Computed values

Compound & Space group & Case & Functional & Remark & Result \\
\hline
alpha-quartz SiO2 & - & zinc at the silicon position (Zn_Si), total magnetic moment 1 μB for q = -1 and 0 μB for q = -2 & HSE06 + one-dimensional multiphonon theory & from an extrapolated curve; other routes probably dominate; such values missed their lab check badly, and real capture can be far faster & direct multiphonon capture cross-section at 300 K (hole capture at charge -2) 1.7e-23 cm²; direct multiphonon capture cross-section at 150 K (hole capture at charge -2) 7.8e-24 cm²; direct multiphonon capture cross-section at 450 K (hole capture at charge -2) 7.1e-23 cm²; direct multiphonon capture coefficient at 300 K (hole capture at charge -2) 9.8e-17 cm³/s; activation energy of the capture cross-section near 300 K (hole capture at charge -2) 0.06 eV \\
4H-SiC & P63mc & interstitial O, net spin 1 μB at charge -1 and 0 μB at charge -2, in a metastable form at charge -1 & r2SCAN + one-dimensional multiphonon theory with HSE06 coupling & one charge is never the lowest (negative U); the carrier changes its orbital on the way; such values missed their lab check badly, and real capture can be far faster & direct multiphonon capture cross-section at 300 K (electron capture at charge -1) 1.3e-21 cm² \\
beta-Ga2O3 & - & Tc on Ga's site, on the Ga site with 6 O neighbours at a mean 2.00 Å, net spin 2 μB at charge +2 and 3 μB at charge +1 & DD-r2SCAN + one-dimensional multiphonon theory with HSE06 coupling & the host also self-traps holes; from an extrapolated curve; the repulsion is overstated; such values missed their lab check badly, and real capture can be far faster & direct multiphonon capture cross-section at 300 K (hole capture at charge +1) 1.1e-20 cm² \\
monoclinic HfO2 & - & interstitial iridium (Ir_i), total magnetic moment 0 μB for q = +3 and 1 μB for q = +2 & r2SCAN + one-dimensional multiphonon theory with HSE06 coupling & a lower electronic state was found; the host also self-traps holes; the repulsion is overstated; such values missed their lab check badly, and real capture can be far faster & direct multiphonon capture cross-section at 300 K (hole capture at charge +2) 2.5e-20 cm² \\
ZnGaInO4 & #10 & mercury at the gallium position (Hg_Ga), ordered cations, spin moment of 1 μB in the 0 charge state and 0 μB in the -1 charge state & HSE06 + one-dimensional multiphonon theory & such values missed their lab check badly, and real capture can be far faster & direct multiphonon capture cross-section at 300 K (electron capture at charge 0) 1.2e-17 cm²; direct multiphonon capture cross-section at 150 K (electron capture at charge 0) 3.5e-18 cm²; direct multiphonon capture cross-section at 450 K (electron capture at charge 0) 3.7e-17 cm²; direct multiphonon capture coefficient at 300 K (electron capture at charge 0) 2.7e-10 cm³/s; activation energy of the capture cross-section near 300 K (electron capture at charge 0) 0.07 eV \\
β-Si3N4 & - & interstitial silver (Ag_i), total magnetic moment 1 μB for q = -2 and 0 μB for q = -3 & HSE06 + one-dimensional multiphonon theory & one charge is never the lowest (negative U); the repulsion is overstated; such values missed their lab check badly, and real capture can be far faster & direct multiphonon capture cross-section at 300 K (electron capture at charge -2) 2.2e-21 cm²; direct multiphonon capture cross-section at 150 K (electron capture at charge -2) 7.4e-23 cm²; direct multiphonon capture cross-section at 450 K (electron capture at charge -2) 1e-20 cm²; direct multiphonon capture coefficient at 300 K (electron capture at charge -2) 3.1e-14 cm³/s; activation energy of the capture cross-section near 300 K (electron capture at charge -2) 0.11 eV \\
CuAu-I ordered InGaAs2 & P-4m2 & Ga on As's site, net spin 0 μB at charge 0 and 1 μB at charge -1 & r2SCAN + one-dimensional multiphonon theory with HSE06 coupling & one charge would lose its carrier to a band; from an extrapolated curve; other routes probably dominate; such values missed their lab check badly, and real capture can be far faster & direct multiphonon capture cross-section at 300 K (hole capture at charge -1) 3.9e-15 cm² \\
c-Si & - & tellurium-vacancy pair (Te_Si–V_Si), total magnetic moment 2 μB for q = 0 and 1 μB for q = -1 & HSE06 + one-dimensional multiphonon theory & the spin is unsure; from an extrapolated curve; such values missed their lab check badly, and real capture can be far faster & direct multiphonon capture cross-section at 300 K (electron capture at charge 0) 2.5e-15 cm²; direct multiphonon capture cross-section at 150 K (electron capture at charge 0) 4.5e-15 cm²; direct multiphonon capture cross-section at 450 K (electron capture at charge 0) 1.7e-15 cm²; direct multiphonon capture coefficient at 300 K (electron capture at charge 0) 5.2e-08 cm³/s; activation energy of the capture cross-section near 300 K (electron capture at charge 0) -0.02 eV \\
wurtzite GaN & P63mc & Si on N's site, net spin 1 μB at charge +2 and 2 μB at charge +1, in a metastable form at charge +2 & DD-r2SCAN + one-dimensional multiphonon theory with HSE06 coupling & one charge is never the lowest (negative U); the same atoms are lower as another defect; the carrier changes its orbital on the way; from an extrapolated curve; other routes probably dominate; such values missed their lab check badly, and real capture can be far faster & direct multiphonon capture cross-section at 300 K (hole capture at charge +1) 1.7e-19 cm² \\
alpha-Al2O3 & R-3c & P on O's site, net spin 0 μB at charge +3 and 1 μB at charge +2, in a metastable form at charge +3 & r2SCAN + one-dimensional multiphonon theory with HSE06 coupling & it has rearranged away from the named sites; one charge is never the lowest (negative U); other routes probably dominate; depends on where the coupling is taken; such values missed their lab check badly, and real capture can be far faster & direct multiphonon capture cross-section at 300 K (electron capture at charge +3) 4.8e-21 cm² \\
zinc-blende SiGe & F-43m & Pd on Si's site, an ordered alloy, net spin 0 μB at charge 0 and 1 μB at charge -1 & r2SCAN + one-dimensional multiphonon theory with HSE06 coupling & the same atoms are lower as another defect; the spin is unsure; the carrier changes its orbital on the way; from an extrapolated curve; other routes probably dominate; such values missed their lab check badly, and real capture can be far faster & direct multiphonon capture cross-section at 300 K (hole capture at charge -1) 9.2e-23 cm² \\
wurtzite AlN & #186 & nitrogen-on-aluminum antisite (N_Al), total spin moment of 0 μB in the 0 charge state and 1 μB in the -1 charge state, with a metastable structure in the -1 charge state & r2SCAN + one-dimensional multiphonon theory with HSE06 coupling & a lower electronic state was found; the carrier changes its orbital on the way; from an extrapolated curve; such values missed their lab check badly, and real capture can be far faster & direct multiphonon capture cross-section at 300 K (electron capture at charge 0) 1.7e-14 cm² \\